DFT results

With r²SCAN+rVV10 shifted to the HSE06 gap, we obtain for C10H10Br2O2 (Cc) a n (λ = 589 nm, E at 44° to a) of 1.62, an index of refraction for b-polarized light (589 nm) of 1.85 and a n at 589 nm along the indicatrix axis 31° from the crystallographic c axis of 2.30.

Calculations on C₁₂H₁₂F₃NO₃S (#1) with r²SCAN+rVV10 shifted to the HSE06 gap yield a n (λ = 589 nm, E at 41° to a) of 1.58, a n at 589 nm along the indicatrix axis 29° from the crystallographic c axis of 1.77 and a refractive index at 589 nm in a direction 36° from the b axis of 1.78.